Calculated properties

clean W(110), reaction HfCp(NMe2)3 → C11H22HfN3* + H* (by C-H scission; HfCp(NMe2)3 = (cyclopentadienyl)tris(dimethylamido)hafnium) at a full inhibitor layer of isopropanol (bound by iPrOH → C3H7O* + ½ H2; 4.0 per nm²), cell footprint 1.48 nm²
functional: r2SCAN+rVV10
Bader charge of the reacting W atom at the transition state: 0.34 e
Bader charge of the reacting C atom at the transition state: -0.48 e
Bader charge of the reacting H atom at the transition state: -0.31 e